Calculated properties

We ran DFT (r2SCAN) on S added to a regular As-As bond near the interface of Al<sub>2</sub>O<sub>3</sub> on the As-terminated (001) face of In<sub>0.5</sub>Ga<sub>0.5</sub>As (depth 1.2 Å in the In<sub>0.5</sub>Ga<sub>0.5</sub>As, upper As-terminated (001) face against Al<sub>2</sub>O<sub>3</sub>, interface 1) (remark: one site in one model; the passivant doesn't stay bonded at the defect; includes a wider rearrangement of the stack; the same calculation in HSE06 missed its lab check) and found that its E<sub>t</sub> − E<sub>v</sub> (+1/0), In<sub>0.5</sub>Ga<sub>0.5</sub>As is 0.01 eV.